Computed values

C4H16B5NO11 in No. 1, -0.75% isotropic strain within the (001) plane | HSE06+D3 | me*: 0.72 m_e